Calculated properties

| compound | space group | theory | minimum Ti–Ti interatomic distance [Å] |
|---|---|---|---|
| titanium | Cmcm, #63 | DFT-r2SCAN | 2.65 |